Computed values

Within r2SCAN+rVV10, CoS$_{2}$Tl (R$\bar{3}$m) is found to have a net spin moment of 0.00 Bohr magnetons per atom.